Calculated properties

1. the aqueous cleavage of the Al-O bond of Al(OH)F(H2O)-OAl(OH)2(H2O) (a cluster model of Al2O3) by HF, 3 further explicit waters, etchant at 1 mol/L, a path on which the metal first binds the new group: ωB97M-V/SMD//B3LYP-D4 (remark: this method missed its lab check; includes the metal's uptake of water; the metal may hold too few waters; forms with a further bridge, which can be much lower, were left out) TS1 electronic energy relative to the free reactants (Al-F bond forms) -86.0 kJ mol⁻¹
2. the aqueous cleavage of the Si-N bond of Si(NHSiH3)(OH)2-NHSiH3 (a cluster model of silicon nitride) by HF2⁻, 3 further explicit waters, etchant at 1 mol/L, associative path: ωB97M-V/SMD//B3LYP-D4 (remark: this method missed its lab check) TS1 electronic energy relative to the free reactants (Si-F bond forms) -20.1 kJ mol⁻¹, electronic energy of INT1 (adduct) relative to the isolated reactants -52.1 kJ mol⁻¹, relative electronic energy of TS2 (2 H transfers, separated reactants as zero) -23.6 kJ mol⁻¹, electronic energy of the adduct intermediate IM2 with respect to the separated reactants -81.2 kJ mol⁻¹, ΔE(IM3, adduct) relative to separated reactants -83.6 kJ mol⁻¹